DFT (PBEsol) run on tetragonal Fe4CoAl5 (No. 123) finished: magnetic moment = 0.3 μB/atom
DFT-LDA run on MgFePd6 (P4/mmm), +2% biaxial strain in the (001) plane finished: magnetic moment = 0.5 μB/atom
DFT (PBEsol) run on rhombohedral Au2AlFeO4 (No. 166) finished: magnetic moment = 0.1 μB/atom
DFT (PBEsol) run on monoclinic CoCu11 (No. 12), biaxially strained by +3% in the (010) plane finished: magnetic moment = 0.1 μB/atom
DFT-LDA run on Mn2PdNiSb2 (R3m) finished: magnetic moment = 1.3 μB/atom
HSE06 hybrid DFT run on trigonal Ir7Mn2 (No. 162) (remark: not the ground state) finished: magnetic moment = 0.8 μB/atom
HISS run on monoclinic V4Rh4As3P (No. 6) finished: magnetic moment = 0.8 μB/atom
r2SCAN meta-GGA run on rhombohedral Ca2MnBr6 (No. 148) finished: magnetic moment = 0.6 μB/atom